Computed values

When the etch step NF3(g) → F (on 2 Mo) + NF2 (near the surface, with no covalent bond to it) (NF3 breaking its N-F bond) on monolayer MoS2, with one top S in 16 missing (1.40 nm² surface cell) is calculated with r2SCAN+rVV10 (remark: the path was followed in a higher electronic state), the change in the cell's outward dipole (with the products adsorbed, from the surface before the step) is -0.01 e Å.

We ran r2SCAN+rVV10 on the etch step (*Si)SiHCl2 → *SiH + SiCl2(g) (SiCl2 leaving) on H-terminated Si(111) (one H per surface Si atom) (1.15 nm² surface cell) and found that its change in the cell's outward dipole (at the transition state, from the surface before the step) is -0.09 e Å, its Hirshfeld charge of the reacting H atom (at the transition state) is -0.06 e and its change in the cell's outward dipole (after the step, with any gaseous product gone, from the surface before the step) is 0.16 e Å.

When the etch step (*O)3SiF + HCl(g) → (*O)2SiClF + *OH (HCl breaking the Si-O back bond) on amorphous SiO2 surface with 1.4 free OH/nm² (Si site with initial bond lengths Si-F 1.58 Å and Si-O 1.63, 1.63, 1.65 Å, breaking the 1.65 Å bond, 1.45 nm² cell) is calculated with r2SCAN+rVV10 (remark: one patch of a glass that a learned potential made; one site of one small amorphous model; other bonds change too; the surface is metastable, as it has a lower form), the change in the cell's outward dipole (at the transition state, from the surface before the step) is -0.41 e Å and the change in the cell's outward dipole (with the products adsorbed, from the surface before the step) is -0.07 e Å.

When the etch step *NH + HF(g) → F (on 1 Si) + *NH-H (HF splitting its H-F bond; once the site has reacted with 1 HF) on bare (10-10) surface of β-Si3N4 (1.32 nm² surface cell) is calculated with r2SCAN+rVV10 (remark: the surface is metastable, as it has a lower form), the change in the cell's outward dipole (with the products adsorbed, from the surface before the step) is -0.07 e Å.

When the reaction Al(CH3)3(g) → Al(CH3)2* + CH3* (dissociative adsorption; Al(CH3)2 goes to the P atom and CH3 to the Ga atom) at two bonded surface atoms (bare Ga and bare P) on bare GaP (110) surface (1.25 nm² supercell) is calculated with r2SCAN+rVV10, the change in the cell's outward dipole (at the transition state, from the surface before the step) is 0.26 e Å and the change in the cell's outward dipole (with the products adsorbed, from the surface before the step) is 0.31 e Å.

When the etch step *Ta + *OH + HF(g) → *Ta-F + H2O(g) (HF turning OH into H2O) on a-Ta2O5 surface with OH coverage of 4.7 nm⁻² (at a site with one Ta that starts bonded to O at 1.88, O at 1.93, O at 1.98, O at 2.01, O at 2.02 and O at 2.14 Å, 1.27 nm² cell) is calculated with r2SCAN+rVV10 (remark: one patch of a glass that a learned potential made; the saddle covers only a later part of the step; the surface is metastable, as it has a lower form), the change in the cell's outward dipole (at the transition state, from the surface before the step) is -0.23 e Å.

When the etch step *NH + HBr(g) → Br (on 1 Ga) + *NH-H (HBr splitting its H-Br bond; once the site has reacted with 1 HBr) on clean GaN(10-10) surface (0.99 nm² surface cell) is calculated with r2SCAN+rVV10, the change in the cell's outward dipole (with the products adsorbed, from the surface before the step) is -0.15 e Å.

When a neutral Sn atom on C's site in H-covered diamond(111) (0.88 nm² supercell) is calculated with r2SCAN+rVV10 (remark: includes a rearrangement of the surface), the change in the cell's outward dipole (with Sn in the top atomic layer, from the slab with Sn in the eighth atomic layer) is 0.06 e Å, the change in the cell's outward dipole (with Sn in the second atomic layer, from the slab with Sn in the eighth atomic layer) is 0.10 e Å, the change in the cell's outward dipole (with Sn in the third atomic layer, from the slab with Sn in the eighth atomic layer) is 0.01 e Å and the change in the cell's outward dipole (with Sn in the fourth atomic layer, from the slab with Sn in the eighth atomic layer) is -0.03 e Å.

We ran r2SCAN+rVV10 on the etch step (*NH)2(*O)SiF + HF(g) → (*NH)2SiF2 + *OH (HF breaking the Si-O back bond) on amorphous Si2N2O with 1.7 NH2, 3.4 OH and 3.4 NH per nm² (at the Si that starts bonded to F at 1.59, O at 1.64, N at 1.69 and N at 1.71 Å, whose 1.64 Å bond breaks, 1.18 nm² cell) (remark: its edge-sharing tetrahedra may be unusually reactive; one patch of a glass that a learned potential made; one site of one small amorphous model; the surface is metastable, as it has a lower form) and found that its change in the cell's outward dipole (with the products adsorbed, from the surface before the step) is -0.25 e Å.

We ran r2SCAN+rVV10 on the etch step (*Ge)2(*GeH)GeH + HF(g) → (*Ge)(*GeH)GeHF + *GeH (HF breaking the Ge-Ge back bond) on H/Ge(100)-(2×1) with H-Ge-Ge-H dimers (1.28 nm² surface cell) and found that its change in the cell's outward dipole (at the transition state, from the surface before the step) is -0.08 e Å, its Hirshfeld charge of the reacting F atom (at the transition state) is -0.14 e, its Hirshfeld charge of the reacting H atom (at the transition state) is 0.05 e and its change in the cell's outward dipole (with the products adsorbed, from the surface before the step) is -0.18 e Å.

We ran r2SCAN+rVV10 on the etch step CH2F2(g) → CH2F (on 1 Mg and 1 O) + F (on 1 Mg) (CH2F2 breaking its C-F bond) on clean MgO(100) surface (1.41 nm² surface cell) and found that its change in the cell's outward dipole (with the products adsorbed, from the surface before the step) is -0.59 e Å.

When a neutral As atom on Si's site in 4H-SiC(0001) surface covered with H atoms (0.98 nm² supercell) is calculated with r2SCAN+rVV10 (remark: a state is metallic, and so sensitive to the k-mesh), the change in the cell's outward dipole (with As in the top atomic layer, from the slab with As in the fifth atomic layer) is 0.17 e Å and the change in the cell's outward dipole (with As in the third atomic layer, from the slab with As in the fifth atomic layer) is 0.07 e Å.

When the etch step (*Si)2SiF2 + HF(g) → (*Si)SiF3 + *SiH (HF breaking the Si-Si back bond; once the site has reacted with 1 HF) on hydrogen-passivated Si0.5Ge0.5(100)-2×1 surface with a single H bonded to every dimer atom (1.22 nm² surface cell, reaction at Si breaking its 2.35 Å bond, initial-state bond distances 1.60 Å (F), 1.61 Å (F), 2.34 Å (Si) and 2.35 Å (Si)) is calculated with r2SCAN+rVV10 (remark: one random arrangement of the alloy), the change in the cell's outward dipole (at the transition state, from the surface before the step) is -0.07 e Å, the Hirshfeld charge of the reacting F atom (at the transition state) is -0.10 e, the Hirshfeld charge of the reacting H atom (at the transition state) is 0.06 e and the change in the cell's outward dipole (with the products adsorbed, from the surface before the step) is -0.07 e Å.

We ran r2SCAN+rVV10 on the etch step CF3I(g) → CF3 (on 1 O and 1 Zr) + I (on 2 Zr) (CF3I breaking its C-I bond) on bare m-ZrO2(-111) (1.33 nm² surface cell) and found that its change in the cell's outward dipole (with the products adsorbed, from the surface before the step) is -0.38 e Å.

When the reaction InCl(g) → InCl* (adsorption of a growth species) on bare AlAs (110) surface (1.36 nm² supercell) is calculated with r2SCAN+rVV10, the change in the cell's outward dipole (with the molecule adsorbed, from the slab before adsorption) is 0.12 e Å.